Calculated properties

When YPdAg4 (space group F-43m, no. 216) is calculated with r2SCAN+SOC, the average volume per atom is 19 Å^3/atom.